Simulation summary

Q: What does r2SCAN ΔSCF give for a Zn atom (neighbours O at 1.97, 1.98, 2.05, 2.25 and 2.29 Å; nearest metal Ga at 2.92 Å) in amorphous-phase InGaZnO4 (pristine, quenched model 4) (remark: not checked against measurements; a learned potential made the glass)?
A: The core-level Zn 2p binding-energy shift (relative to its element's mean in the defect-free film) is 0.16 eV.